{"formula": "phosphorus in place of silicon close to where SiO2 meets the polar surfaces of the 4H polytype of SiC", "case": "2.3 Å into the amorphous SiO2 from interface 2, the C face, (000-1), of 4H-SiC against SiO2, at a site bonded to 1 C + 3 O", "xc": "TASK", "remark": "one site in one model; its depth differs with its charge; the same calculation in HSE06 missed its lab check", "defect level (+1/-1) above E_V of 4H-SiC [eV]": 2.85}